According to r²SCAN+rVV10, a surface O atom (bonded to H and Si, and to Hf of the adsorbate; level with the adsorbate-free surface's top heavy atom) beside the adsorbed product of the step O-Hf(OEt)3* + H2O → O-Hf(OH)(OEt)2* + EtOH (earlier: Hf(OEt)4 monomer binds at O-H and loses OEt as EtOH) on α-cristobalite SiO2(101) with 4.9 single silanols per nm² (coverage 0.61 per nm²) (remark: the product may have lower forms) has an O–H bond length of 0.97 angstrom, an O–Si bond length of 1.66 angstrom and an O–Hf bond length to the adsorbate of 2.38 angstrom.
According to LAK on r²SCAN geometries, an O atom (bonded to 1 Ga and 3 Zn; 2.31 Å from the defect) at an O vacancy (charge +2; the missing O was bonded to 1 In, 1 Ga and 2 Zn; nearest metals Zn at 2.1 Å, Zn at 2.2 Å, Ga at 2.2 Å, In at 2.3 Å and Ga at 2.9 Å) in a-InGaZnO₄ obtained at a quenching rate of 3 K ps⁻¹ (remark: such values missed their lab check; a learned potential made the glass) has a NQCC C_Q for ¹⁷O of 3.22 MHz.
At the HSE06 level, interstitial H in monoclinic HfO2 (space group P21/c) (net spin 1 μB at charge 0 and 0 μB at charge -1) (remark: one charge is never the lowest (negative U); the host also self-traps holes; such values missed their lab check) shows a photoluminescence linewidth at 0 K for recombination of a valence-band hole with the defect in charge state -1 of 0.55 eV.